Calculated properties

According to r²SCAN on r²SCAN+rVV10 geometries, 2H-WSe₂ (P63/mmc) with a substitutional Ti_W density of 6.7×10²⁰ cm⁻³ (4.17% of the W sublattice) (bulk layered crystal, periodic array of neutral dopants, at the undoped r2SCAN+rVV10 lattice, no spin-orbit coupling) (remark: not checked against measurements) has a shift of the valence band edge on doping (aligned at the host's cores) of 0.151 eV, a spectral weight kept by the valence band edge of 83 %, a share of the valence band edge on Ti of 6.3 %, a spin splitting of the valence band edge (minority minus majority) of 0.061 eV, a shift of the conduction band edge on doping (aligned at the host's cores) of 0.056 eV and a spectral weight kept by the conduction band edge of 97 %.
According to DFT-PBEsol, Co (cobalt) in P6₃/mmc (in tension along [10-10], other stresses relaxed) (remark: past the first instability in PBEsol) has a magnetic moment (per 2-atom cell, at 27.5% tensile strain) of 3.42 μB and a magnetic moment (per 2-atom cell, at 30% tensile strain) of 3.43 μB.
At the G0W0@ωB97X-D3(BJ)//ωB97X-D3(BJ) level, gaseous Si(iBu)Cl3 (name: trichloro(isobutyl)silane) shows a binding energy of occupied level 1 (counted from the highest, with levels of like energy grouped) of 11.2 eV, a binding energy of occupied level 2 (counted from the highest, with levels of like energy grouped) of 11.8 eV, a binding energy of occupied level 3 (counted from the highest, with levels of like energy grouped) of 12.0 eV, a binding energy of occupied level 4 (counted from the highest, with levels of like energy grouped) of 12.3 eV, a binding energy of occupied level 5 (counted from the highest, with levels of like energy grouped) of 12.6 eV and a binding energy of occupied level 6 (counted from the highest, with levels of like energy grouped) of 12.7 eV.
At the DD-PBE0 on HSE06 geometries level, Al on Zr's site next to Y on Hf's site in HfZrO4 in Pc (polar orthorhombic phase, Hf and Zr in alternate (001) planes, charge -1, spin 1/2, about C1 symmetry) (remark: this charge is never the stable one) shows a net spin on all the Al atoms of -0.01 electrons, a net spin on all the Hf atoms of 0.00 electrons, a net spin on all the O atoms of 1.03 electrons, a net spin on all the Y atoms of 0.00 electrons and a net spin on all the Zr atoms of -0.01 electrons.
At the DFT (r2SCAN) level, an unsupported 1.84-nm-thick nanosheet with (100) faces, made of NbP (niobium phosphide) in I4₁md (11 atomic layers, 300 K, current along [001]) (remark: not checked against measurements; magnetic here, unlike the bulk, perhaps spuriously; functionals differ widely on its moments; very sensitive to the Fermi level) shows a ballistic conductance per width of 2.06 G₀/nm, a ballistic conductance per cross-sectional area of 0.0864 ×10¹⁵ S/m², a ratio to the bulk's ballistic conductance per area of 3.42, a ratio to the bulk's conductivity (at the same constant relaxation time) of 1.99 and a share of the ballistic conductance in the majority spin channel of 61 %.
At the rev-vdW-DF2 level, MoBr₂ adsorbed on the Mo(110) surface precovered with 6.2 × 10^14 Br atoms/cm² (1.12 nm² cell) (remark: this method missed its lab check on clean surfaces) shows a formation energy (against Mo(s), HBr(g) and H2(g)) of -1.32 eV and a change in adsorption energy from the clean surface (positive if weaker) of 1.90 eV.
At the LAK with a full core hole on r²SCAN geometries level, an O atom (neighbours In at 2.04 Å (which has 5 O), In at 2.07 Å (5 O), In at 2.10 Å (5 O)) in amorphous 10:1:1 indium-gallium-zinc oxide (defect-free, quenched sample 4, 1 eV broadening, energy scale calibrated to ZnO's measured peak) (remark: such values missed their lab check; a learned potential made the glass) shows an onset of the O K-edge absorption (where the cross-section reaches 0.25 Mb) of 531.29 eV, a centroid of the O K-edge absorption (over 528 to 548 eV) of 538.18 eV, a peak energy of the O K-edge absorption (1st of 3 peaks) of 533.5 eV, a peak energy of the O K-edge absorption (2nd of 3 peaks) of 535.9 eV and a peak energy of the O K-edge absorption (3rd of 3 peaks) of 543.4 eV.
At the PBEsol ΔSCF on r²SCAN+rVV10 geometries level, an N atom (bonded to C and Mo, and to Ru of the surface) of intact adsorbed Mo(NtBu)2(NMe2)2 on bare Ru(0001) slab (coverage 0.63 per nm²) (remark: its lab check passed, but had no case like this; partly dissociated, with a bond stretched by over 18%) shows a core-level N 1s binding energy (from the Fermi level, calibrated to one measured line) of 397.30 eV.